Crystal & System & Method & Remark & Result \\
\hline
mono-H-terminated Si(111), one H per top-layer Si & etch step (*Si)SiF3 + H(g) → *Si• + SiHF3(g) (H• breaking the last Si-Si back bond), in-plane supercell area: 1.15 nm2 & r²SCAN+rVV10 & this method missed its lab check on barriers; no saddle was found; semilocal DFT tends to lower or remove radicals' barriers & activation barrier (from the start of the path) 0.00 eV; overall barrier (largest rise from any state to a later one, desorption included) 0.20 eV \\
low-cristobalite SiO$_{2}$(101) with 4.9 F per nm² & ligand transfer F* + BCl3 → Cl* + BFCl2, which hands Cl to a top Si atom (originally bonded to 3 O and 1 F), in-plane supercell area: 1.63 nm2 & r²SCAN+rVV10 & this method missed its lab check on barriers & activation barrier (from the adsorbed state) 1.44 eV; transition-state energy (relative to the separated reactants) 1.10 eV; reverse barrier (from the adsorbed products) 1.50 eV; overall barrier (largest rise from any state to a later one, desorption included) 1.44 eV \\